GaEt3 adsorbed on bare Cu(111), coverage 1.14 per nm², intact by rev-vdW-DF2 -> shortest bond from adsorbate Ga to surface Cu 2.78 Å